Computed values

At the DFT (PBEsol) level, Pb6S3SeTe2 (C2/m) shows a calculated band gap of 0.31 eV.